Calculated properties

crystal	system	theory	assigned motion's contribution to the vibrational band [%]
α-cristobalite SiO2(101) with 4.9 single silanols per nm²	band of the bend of OH bonded to Si (mixed with the Si-O stretch of OH bonded to Si; motion of the slab's own bonds; one mode per cell) at the reacting site before the step B-O-H* + Hf(NMe2)4 → B-O-Hf(NMe2)3* + HNMe2 (earlier: BCl3 binds at O-H and loses Cl as HCl, then H2O replaces the grafted group's Cl with OH, releasing HCl (twice)), 1.6 nm² cell	r2SCAN+rVV10	49